formula  space group  theory  remark  result
MoTi₄V₂  R3̄m  DFT-r2SCAN  -  reflectivity (450 nm) 49 %; reflectivity (550 nm) 52 %; reflectivity (633 nm) 55 %; reflectivity (650 nm) 57 %
AtBa₈P₅  I4̄  r²SCAN+rVV10  -  m_e* (∥ ab) 1.1 m_e; electron effective mass along c 0.30 m_e
Cu₆NiRhSr₂  R3̄  DFT-r2SCAN  metallic, and in good metals electrons carry most of the heat  Pugh's ratio B/G 3.07; longitudinal speed of sound 4.30 km/s; transverse speed of sound 2.05 km/s; average speed of sound 2.30 km/s; θ_Debye 264 K; κ_min 0.69 W/m-K
Ir₅Ti₃  Cmmm  DFT-r2SCAN  -  density of states at the Fermi energy including spin-orbit interaction 0.47 per eV per atom; cohesive energy including spin-orbit coupling 6.62 eV atom⁻¹